| crystal | space group | case | theory | result |
|---|---|---|---|---|
| TiSi2 | Fddd | Sc on Ti's site | r2SCAN | Bader charge of Sc 1.38 e; magnetic moment of Sc 0 μB; relaxation volume 7.0 Å³; shortest Sc-Si distance 2.60 Å; shortest Sc-Ti distance 3.20 Å |
| cubic Rh (rhodium) | No. 225 | vacancy-assisted Sc migration, occupying the Rh lattice site, associated with a missing Rh atom | r2SCAN | Bader charge of Sc (at the transition state) 1.59 e; magnetic moment of Sc (at the transition state) 0 μB; relaxation volume (at the transition state) 2.3 Å³; shortest Sc-Rh distance (at the transition state) 2.63 Å |